| compound | symmetry | system | measured | functional | result |
|---|---|---|---|---|---|
| FeSi-type MnSi | - | +0.75% (001) biaxial strain | unstrained MnSi (P213): saturation moment per atom = 0.2 μB (below Curie temperature) | v2-sregTM | total magnetic moment per atom 0.50 μ_B/atom |
| In2Cu2NiPdZr2 | P-4m2 | - | - | MACE-MPA-0 (machine-learned potential) | bulk modulus 125 GPa |
| ZnAgBaAs2 | I-4m2 | - | - | PBEsol | lowest zone-center optical phonon frequency (negative if imaginary) 36.50 cm^-1 |
| Co2NiAl3 | C2/m | - | - | HSE06 | bulk modulus 173 GPa |
| Al2Ta | Pmmn | - | - | r2SCAN | intrinsic resistivity at 300 K 14.4 μΩ cm |
| In2CuAgTe4 | I-42m | +1% (001) biaxial strain | - | r2SCAN+D3(BJ) | E(ε) − E(0) 0.966 meV per atom; average in-plane stress (tensile positive) 0.486 GPa |
| W3Fe5 | P4/mmm | at 3 GPa | - | MACE-MPA-0 (machine-learned potential) | lowest zone-center optical phonon frequency (negative if imaginary) 67.09 cm^-1 |
| InRu3Mg2 | Cmmm | - | - | PET-OMat-S (machine-learned potential) | atomic volume 16.0 Å^3/atom |